First-principles data

rev-vdW-DF2 run on HBr dissociation (HBr* → Br* + H*) on Al3Ti(110), Al terminated, at a Br precoverage of 8.6 per nm², 1.4 nm² cell (remark: the layer has a lower arrangement that the search missed; the surface itself rearranges; counts from the reactant's rearranged layer; may include a further rebuilding of the surface) finished: length of the breaking Br-H bond in the transition state = 1.59 Å, ν‡ (magnitude of the imaginary frequency, fixed slab) = 81 1/cm, net Bader charge of the adsorbate at the transition state = -0.33 e, ZPVE correction to the forward barrier height = -0.05 eV